r²SCAN run on double perovskite Sr₂EuSbO₆ finished: net magnetic moment μ = 0.60 μB/atom
r²SCAN run on orthorhombic Sc₄As₃S (Cmmm) finished: width of the hyperbolic energy window = 0.00 eV, CIE 1976 a,b chroma = 3, CIELAB lightness = 67, CIELAB red–green component = -2, CIELAB yellow-blue coordinate b* = -1, lowest plasma energy E_p over electric-field directions = 3.92 eV
r²SCAN run on orthorhombic Nb₃ZnC (Cmcm) finished: net magnetic moment μ = 0.00 μB/atom
r²SCAN run on Zn2Te3O8 (C2/c) finished: modulus of rigidity = 21 GPa, E-modulus = 54 GPa